Simulation summary

[r²SCAN] Sr₉Ca₁₇ZnO₂₇ [R3m]: ρ_calc = 4.10 g/cm³, E_compound − E_competing phases = 44 meV atom⁻¹, cohesive energy = 5.44 eV/atom
[HSE] Ba15SrCu32O32 [I-4m2]: cell volume per atom = 17 Å^3/atom